DFT results

| compound | symmetry | system | method | lowest optical phonon at the zone centre (negative if imaginary) [cm⁻¹] |
|---|---|---|---|---|
| PdTiGe | P-62m | uniaxial strain ε = -0.5% along [11-20] | r2SCAN | 80.71 |